- HfZr2 [P-62m], Ta substituting for Zr (next to 6 Hf and 6 Zr), 6.25% Ta: HSE DOS within ~0.4 eV of E_F 0.768 states/eV per atom
- SnCdO2 [Pm], neutral Cd vacancy defect (site 3 of 3), 24-atom supercell, referenced to the pure elements: HSE (remark: doubtful: it includes the strain energy of another functional's geometry) E_f 0.8 eV
- Zr6AuAg [I4/mmm], (100) surface, 11.2 Å film: r²SCAN+D3(BJ) vacuum work function 3.9 eV
- MgSn3Zn4O8 [Pm], N substituting for O (site 8 of 8), 1 in 16: DFT-LDA (remark: doubtful: it includes the strain energy of another functional's geometry) energy of substitution 3.7 eV